Computed values

r2SCAN meta-GGA gives an O atom (bonded to 2 Ga and 1 Zn; 3.26 Å from the defect) at an O vacancy (charge +2; the missing O was bonded to 1 In, 2 Ga and 1 Zn; nearest metals In at 2.4 Å, Ga at 2.5 Å, Zn at 2.5 Å, Ga at 2.7 Å and Ga at 3.3 Å) in a-InGaZnO4 at a low density of 5.53 g/cm³ (remark: such values missed their lab check; a learned potential made the glass) a C_Q(¹⁷O) of 5.50 MHz and an EFG asymmetry parameter η of 0.34. LAK on r2SCAN geometries predicts that an O atom (bonded to 1 In, 2 Ga and 1 Zn; 2.84 Å from the defect) at interstitial H (charge +1; as a hydroxyl; nearest metals Zn at 2.4 Å, In at 2.4 Å, Zn at 2.6 Å, Ga at 2.7 Å and Zn at 2.9 Å) in amorphous In-Ga-Zn-O (In:Ga:Zn = 2:2:1) (remark: such values missed their lab check; a learned potential made the glass) has a C_Q(¹⁷O) of 2.57 MHz. HSE06 on r2SCAN geometries gives an O atom (bonded to 2 Ga and 1 Zn; 3.65 Å from the defect) (the higher in coupling of 2 such) at interstitial H (charge -1; as H on metal; nearest metals Ga at 1.6 Å, Ga at 2.4 Å, Zn at 2.4 Å, Ga at 2.8 Å and Zn at 2.9 Å) in amorphous In-Ga-Zn-O (In:Ga:Zn = 1:3:2) (remark: such values missed their lab check; a learned potential made the glass; usually not the lowest form at this charge; includes a lasting rearrangement of the glass) a C_Q(¹⁷O) of 5.78 MHz. r2SCAN meta-GGA gives an O atom (bonded to 3 Ga; 3.29 Å from the defect) at an O vacancy (charge +2; the missing O was bonded to 3 Ga; nearest metals Ga at 2.0 Å, Ga at 2.2 Å, Ga at 2.4 Å, Zn at 3.1 Å and Ga at 3.1 Å) in amorphous Ga-Zn oxide (Ga:Zn = 2:1) (remark: such values missed their lab check; a learned potential made the glass) a C_Q(¹⁷O) of 6.22 MHz and an EFG asymmetry parameter η of 0.28. r2SCAN meta-GGA predicts that an O atom (bonded to 3 In and 1 Zn at 1.98 to 2.18 Å) in amorphous InZnO_x (In/Zn = 1/1) (defect-free, quenched sample 1) (remark: such values missed their lab check; a learned potential made the glass) has a C_Q(¹⁷O) of 1.84 MHz and an EFG asymmetry parameter η of 0.23. r2SCAN meta-GGA predicts that an O atom (bonded to 2 In and 1 Ga; 3.30 Å from the defect) at an O vacancy (charge +2; the missing O was bonded to 2 In and 1 Ga; nearest metals In at 2.5 Å, In at 2.6 Å, Ga at 2.9 Å, Ga at 3.1 Å and In at 3.5 Å) in amorphous In-Ga oxide (In:Ga = 3:1) (remark: such values missed their lab check; a learned potential made the glass) has a C_Q(¹⁷O) of 3.50 MHz and an EFG asymmetry parameter η of 0.19. HSE06 on r2SCAN geometries gives an O atom (bonded to 3 Ga; 3.27 Å from the defect) at an O vacancy holding one H (charge -1; as H on metal; the missing O was bonded to 1 In and 2 Ga; nearest metals Ga at 1.7 Å, In at 1.8 Å, Ga at 2.3 Å, Ga at 3.2 Å and Ga at 3.3 Å) in amorphous In-Ga-Zn-O (In:Ga:Zn = 1:4:1) (remark: such values missed their lab check; a learned potential made the glass; metals trap two of the electrons, and in HSE06 such forms are almost never as stable as charge +1) a C_Q(¹⁷O) of 4.79 MHz. HSE06 on r2SCAN geometries gives an O atom (bonded to 4 In; 3.44 Å from the defect) at an O vacancy (charge 0; the missing O was bonded to 2 In and 1 Ga; nearest metals In at 1.7 Å, In at 1.8 Å, Ga at 2.2 Å, In at 3.6 Å and Zn at 3.8 Å) in amorphous In-Ga-Zn-O (In:Ga:Zn = 10:1:1) (remark: such values missed their lab check; a learned potential made the glass; it may ionize in a larger cell) a C_Q(¹⁷O) of -3.26 MHz. LAK on r2SCAN geometries gives an O atom (bonded to 2 In and 1 Ga; 3.28 Å from the defect) at interstitial H (charge -1; as a hydroxyl; nearest metals Ga at 2.3 Å, Zn at 2.5 Å, Zn at 2.5 Å, Zn at 2.5 Å and Ga at 2.6 Å) in amorphous In-Ga-Zn-O (In:Ga:Zn = 4:2:3) (remark: such values missed their lab check; a learned potential made the glass; it may ionize in a larger cell; metals trap two of the electrons, and in HSE06 such forms are almost never as stable as charge +1) a C_Q(¹⁷O) of 3.53 MHz.